Compound; Symmetry; Functional; D(E) averaged from about 0.4 eV below to about 0.4 eV above E_F [states/eV per atom]; Alloy formation enthalpy from the P63/mmc parent compounds Zr₂S and Zr₂Se [meV/atom]
Zr₈Se₃S; No. 44; HSEsol; 0.408; 6.233